[r2SCAN] RuCo₂AlC (#123): density of electronic states g(E) within roughly 0.4 eV on either side of the Fermi level = 0.413 states/eV per atom, spin polarization near the Fermi level = -14.81 %, largest local spin magnetic moment μ_spin = 0.889 μ_B
[HISS] NbWS₃Se, neutral selenium-on-sulfur antisite defect (site 2 of 3) in a sheet, 36 atoms per supercell (remark: doubtful: the cells may be in different spin or electronic states, so their differences needn't come from the stated change): density of electronic states g(E) within roughly 0.4 eV on either side of the Fermi level = 0.231 states/eV per atom
[r2SCAN] Ti₄NbAl₅ (#8), neutral vacancy on the aluminum sublattice (next to 5 Al and 7 Ti), 30 atoms per supercell: density of electronic states g(E) within roughly 0.4 eV on either side of the Fermi level = 0.789 states/eV per atom
[HSE06] RuIrO4 (Cmmm), neutral Ir vacancy, 24-atom cell: density of electronic states g(E) within roughly 0.4 eV on either side of the Fermi level = 0.272 states/eV per atom
[r2SCAN+rVV10] Rh₄CuAl₅ (#123), ruthenium-for-rhodium substitution (site 2 of 2), sublattice concentration 1/16: density of electronic states g(E) within roughly 0.4 eV on either side of the Fermi level = 0.217 states/eV per atom
[HSE06] Ta₈Co₁₅IrAl₈ (#216): density of electronic states g(E) within roughly 0.4 eV on either side of the Fermi level = 0.158 states/eV per atom, spin polarization near the Fermi level = 76.61 %, largest local spin magnetic moment μ_spin = 1.452 μ_B
[r2SCAN] Nb₂WCrC₂ (#99), neutral carbon self-interstitial, 24 atoms per supercell: density of electronic states g(E) within roughly 0.4 eV on either side of the Fermi level = 0.484 states/eV per atom
[r2SCAN] Cr (Pm-3n), Cu substituting for Cr (12-fold site), 1 in 32: density of electronic states g(E) within roughly 0.4 eV on either side of the Fermi level = 0.769 states/eV per atom
[mBEEF] Ba₄ZnIn₂ (#139), gallium-for-zinc substitution, sublattice concentration 1/4: density of electronic states g(E) within roughly 0.4 eV on either side of the Fermi level = 0.888 states/eV per atom
[r2SCAN+SOC] AgAl₂Te₄ (#111): density of electronic states g(E) within roughly 0.4 eV on either side of the Fermi level = 0.395 states/eV per atom
[PBEsol] W₂Ru₃Co₃ (#187), neutral vacancy on the cobalt sublattice, 24 atoms per supercell: density of electronic states g(E) within roughly 0.4 eV on either side of the Fermi level = 0.997 states/eV per atom
[r2SCAN] Nb₂PdAl₃ (#194), hafnium-for-niobium substitution, sublattice concentration 1/12: density of electronic states g(E) within roughly 0.4 eV on either side of the Fermi level = 0.451 states/eV per atom
[r2SCAN] Hf₃ZrIr₂Ga₆ (#160): density of electronic states g(E) within roughly 0.4 eV on either side of the Fermi level = 0.544 states/eV per atom, energy of mixing ΔE_mix (reference states: Hf₂IrGa₃ and Zr₂IrGa₃, both in space group R3̄m) = 0.633 meV atom⁻¹
[LDA] 6R-tantalum disulfide, vanadium-for-tantalum substitution (site 2 of 2), sublattice concentration 1/8: density of electronic states g(E) within roughly 0.4 eV on either side of the Fermi level = 0.536 states/eV per atom, spin polarization near the Fermi level = -2.62 %, total magnetization of the cell = 1.093 μ_B, largest local spin magnetic moment μ_spin = 0.795 μ_B
[r2SCAN+SOC] TaNbC2 (P31m), neutral Ta vacancy (3-fold site), 36-atom cell: density of electronic states g(E) within roughly 0.4 eV on either side of the Fermi level = 0.389 states/eV per atom
[PBEsol] MgY₃N (#221), neutral oxygen interstitial, 40 atoms per supercell: density of electronic states g(E) within roughly 0.4 eV on either side of the Fermi level = 0.839 states/eV per atom